Computed values

With DFT-LDA, we obtain for a neutral Pd interstitial in Pd2SnSe3 (P-3) (36-atom cell, from the pure elements) (remark: doubtful: it includes the strain energy of another functional's geometry) a formation energy E_f of -0.73 eV. With BLYP, we obtain for Ni2SrF6 (C2/m, #12) a magnetization M of 0.44 μ_B/atom. With r2SCAN meta-GGA, we obtain for ZnBa2O3 (C2/c, #15) a calculated bandgap of 3.44 eV. Calculations on a neutral vacant Np site in Co2Np (Fd-3m, #227) (supercell of 24 atoms) with DFT-LDA yield a density of states N(E) averaged over approximately E_F ± 0.4 eV of 2.067 states/eV per atom, a spin polarisation of the electronic states near the Fermi level of 52.92 %, a net spin magnetic moment per cell of 12.63 μB and a largest local magnetic moment (spin contribution) of 2.476 μB. With r2SCAN meta-GGA, we obtain for a neutral vacant B site in InIr3B (Pm-3m, #221) (40-atom supercell, elemental reference states) a formation energy E_f of 0.13 eV. With r2SCAN meta-GGA, we obtain for AlTi2N (P6_3/mmc, #194) an atomic volume of 13.1 Å^3/atom. Calculations on a neutral vacant N site (site 3 of 6) in Ti2NbCr3N6 (P3m1, #156) (supercell of 48 atoms) with SOGGA yield a density of states N(E) averaged over approximately E_F ± 0.4 eV of 0.540 states/eV per atom, a spin polarisation of the electronic states near the Fermi level of 27.97 %, a net spin magnetic moment per cell of 28.34 μB and a largest local magnetic moment (spin contribution) of 2.449 μB. Calculations on a (11-20) slab of CuNiSrSi (P-6m2, #187) (6.1 Å thick) with HISS (remark: doubtful: it includes the strain energy of another functional's geometry) yield a surface formation energy of 1.19 J/m². Calculations on Bi3Sc10Sb5Te2 (Amm2, #38) with DFT (PBEsol) yield a density of states N(E) averaged over approximately E_F ± 0.4 eV of 0.325 states/eV per atom and an energy of mixing ΔE_mix (reference states: Sc5Bi4Te and Sc5Sb4Te, both in space group I4/mmm) of 2.122 meV atom⁻¹. With r2SCAN meta-GGA, we obtain for a neutral vacant Sb site (site 3 of 3) in Ga5InAs3Sb3 (Pmm2, #25) (supercell of 24 atoms) an avg. 1NN radial relaxation around the defect (+ outward, − inward) of -0.271 Å and a max. displacement of host atoms of 1.096 Å. Calculations on the (311) surface of fluorite-type PtAl2 (Fm-3m) (10.7 Å film) with r2SCAN+SOC yield an electron work function of 4.41 eV. Calculations on PtRbO6I (P312, #149) with MACE-MPA-0 (machine-learned potential) yield a C44 of 11.87 GPa, a Poisson's ratio (Voigt–Reuss–Hill average) of 0.301, a polycrystalline longitudinal elastic wave velocity v_l of 3.634 km s⁻¹, a shear sound speed (polycrystalline) of 1.939 km s⁻¹ and a Debye temperature Θ_D from the average sound velocity of 249.6 K. With HISS, we obtain for a neutral Pd vacancy (site 3 of 3) in Pd5Sn (Cmmm) (36-atom cell) a density of states N(E) averaged over approximately E_F ± 0.4 eV of 0.357 states/eV per atom. Experimentally, CuCNS (β, R3m) has an optical gap of 3.6 eV (p-type, absorption edge at 345 nm, diffuse reflectance). With HSE06 hybrid DFT, we obtain for Ge substituting for Cu in 3R beta-CuCNS (R3m) (1 in 16) a calculated widest band gap in the vicinity of the Fermi level of 1.986 eV, a calculated gap between the highest occupied and lowest unoccupied levels of 0.000 eV, a net spin magnetic moment per cell of 1 μB and a largest local magnetic moment (spin contribution) of 0.131 μB. Calculations on a neutral vacant La site in Zn2Ag3La (P6/mmm, #191) (supercell of 36 atoms) with HSE06 hybrid DFT yield a density of states N(E) averaged over approximately E_F ± 0.4 eV of 0.449 states/eV per atom. With HSE06 hybrid DFT, we obtain for spinel Al2ZnSe4 a ΔH_f of -0.97 eV per atom. Calculations on a (100) slab of GaPdRuHf (I-4m2, #119) (10.5 Å thick) with WC yield an electron work function of 4.27 eV. Calculations on a neutral Se-on-Te antisite (site 1 of 3) in Pb7Se2Te5 (P-1, #2) (supercell of 28 atoms) with HSE06 hybrid DFT yield a calculated widest band gap in the vicinity of the Fermi level of 0.895 eV and a calculated gap between the highest occupied and lowest unoccupied levels of 0.895 eV. With r2SCAN meta-GGA, we obtain for Pb substituting for As in ScPd4As2 (P42/mnm) (1 in 8) a ΔE_sub of 1.13 eV. Calculations on ordered Hf0.5Zr0.5CoNiIn (P-4m2, #115) with r2SCAN+rVV10 (remark: doubtful: it includes the strain energy of another functional's geometry) yield an energy of mixing ΔE_mix (reference states: HfCoNiIn and ZrCoNiIn, both in space group F-43m) of 0.197 meV atom⁻¹. Calculations on a (10-10) slab of CuMgP (P6_3mc, #186) (10.2 Å thick) with PET-MAD-S 1.6+D3(BJ) (machine-learned potential) (remark: doubtful: the cells may differ in a second way, such as a distortion that only some of them made, so their differences needn't come from the stated change) yield a surface formation energy of 1.40 J/m². Calculations on a neutral Te-on-Se antisite (site 6 of 7) in Pt3ZrTeSe7 (P3m1) (36-atom cell, from the pure elements) with PET-MAD-S 1.6 (machine-learned potential) (remark: doubtful: it includes the strain energy of another functional's geometry) yield a formation energy E_f of 0.84 eV. With DFT (PBEsol), we obtain for a (10-10) slab of Co3Zr2Hf (P-3m1, #164) (11.5 Å thick) (remark: doubtful) a magnetization M of 0.09 μ_B/atom. Measurements on Eu (phase not stated) find a band gap of 0 eV (metallic, no gap). Calculations on Eu (P6_3/mmc, #194) with PBEsol+SOC yield a calculated bandgap of 0.00 eV.